Computed values

crystal & space group & functional & result \\
\hline
GaC$_{5}$NH$_{5}$I$_{3}$ & P-1 & r2SCAN+rVV10 & nearest neighbours (H–C) 1.08 Å; nearest neighbours (N–C) 1.34 Å; nearest neighbours (N–Ga) 2.00 Å; nearest neighbours (Ga–I) 2.52 Å \\
HfO2 & Pbca & DFT (r2SCAN) & field gradient Vzz (Hf) 11.5 ×10²¹ V/m²; field gradient's asymmetry (Hf) 0.14; quadrupole coupling size (Hf) 939 MHz; highest NQR line (Hf) 201 MHz \\